r2SCAN meta-GGA run on orthorhombic HfGd2O5 (space group Cmcm), at T = 300 K finished: a-axis lattice thermal conductivity = 9.8 W m⁻¹ K⁻¹, lattice thermal conductivity along the b axis = 6.6 W m⁻¹ K⁻¹, lattice thermal conductivity along the c axis = 11 W m⁻¹ K⁻¹
r2SCAN meta-GGA run on monoclinic CuTm2B4O10 (space group P2_1/c), at T = 300 K finished: phonon thermal conductivity (κ_ph) = 7.5 W m⁻¹ K⁻¹, phonon thermal conductivity of the isotopically pure crystal = 7.6 W m⁻¹ K⁻¹, lattice thermal conductivity including grain-boundary scattering (100 nm grains) = 4.4 W m⁻¹ K⁻¹, thermal diffusivity α (lattice only) = 2.7 mm²/s, constant-volume volumetric heat capacity ρc_v = 2.76 MJ/(m³ K), heat-capacity-weighted anharmonic phonon linewidth as a percentage of frequency = 1.2
r2SCAN meta-GGA run on monoclinic MgAlO5P (space group P2_1/c), at T = 300 K finished: a-axis lattice thermal conductivity = 8.7 W m⁻¹ K⁻¹, lattice thermal conductivity along the b axis = 9.8 W m⁻¹ K⁻¹, lattice thermal conductivity along the c axis = 11 W m⁻¹ K⁻¹
r2SCAN meta-GGA run on hexagonal Mg3BN3 (space group P6_3/m), at T = 600 K finished: phonon thermal conductivity (κ_ph) = 6.6 W m⁻¹ K⁻¹, phonon thermal conductivity of the isotopically pure crystal = 6.7 W m⁻¹ K⁻¹, lattice thermal conductivity including grain-boundary scattering (100 nm grains) = 5.0 W m⁻¹ K⁻¹, thermal diffusivity α (lattice only) = 1.8 mm²/s, constant-volume volumetric heat capacity ρc_v = 3.60 MJ/(m³ K), heat-capacity-weighted anharmonic phonon linewidth as a percentage of frequency = 2.7
r²SCAN+U run on BiMnIrO6 (space group P42nm), at 300 K (remark: metallic, and in good metals electrons carry most of the heat; the lattice part leaves out scattering by electrons, so may be too high) finished: a-axis lattice thermal conductivity = 3.7 W m⁻¹ K⁻¹, lattice thermal conductivity along the b axis = 3.7 W m⁻¹ K⁻¹, lattice thermal conductivity along the c axis = 3.1 W m⁻¹ K⁻¹
r2SCAN meta-GGA run on monoclinic MgSr3Ge2O8 (space group C2/c), at T = 300 K finished: phonon thermal conductivity (κ_ph) = 1.6 W m⁻¹ K⁻¹, phonon thermal conductivity of the isotopically pure crystal = 1.6 W m⁻¹ K⁻¹, lattice thermal conductivity including grain-boundary scattering (100 nm grains) = 1.4 W m⁻¹ K⁻¹, thermal diffusivity α (lattice only) = 0.65 mm²/s, constant-volume volumetric heat capacity ρc_v = 2.41 MJ/(m³ K), heat-capacity-weighted anharmonic phonon linewidth as a percentage of frequency = 5.5
r2SCAN meta-GGA run on BaAlSi5O2N7 (space group P1), at 600 K finished: phonon thermal conductivity (κ_ph) = 4.2 W m⁻¹ K⁻¹, phonon thermal conductivity of the isotopically pure crystal = 4.2 W m⁻¹ K⁻¹, lattice thermal conductivity including grain-boundary scattering (100 nm grains) = 3.7 W m⁻¹ K⁻¹, thermal diffusivity α (lattice only) = 1.5 mm²/s, constant-volume volumetric heat capacity ρc_v = 2.85 MJ/(m³ K), heat-capacity-weighted anharmonic phonon linewidth as a percentage of frequency = 2.0
r²SCAN+rVV10 run on monoclinic V2O5 (space group C2/m), at T = 300 K finished: phonon thermal conductivity (κ_ph) = 7.1 W m⁻¹ K⁻¹, phonon thermal conductivity of the isotopically pure crystal = 7.1 W m⁻¹ K⁻¹, lattice thermal conductivity including grain-boundary scattering (100 nm grains) = 5.2 W m⁻¹ K⁻¹, thermal diffusivity α (lattice only) = 3.0 mm²/s, constant-volume volumetric heat capacity ρc_v = 2.39 MJ/(m³ K), heat-capacity-weighted anharmonic phonon linewidth as a percentage of frequency = 2.6; vs expt.: V2O5 (Pmmn): thermal conductivity = 4.4 W/(m K) (298 K)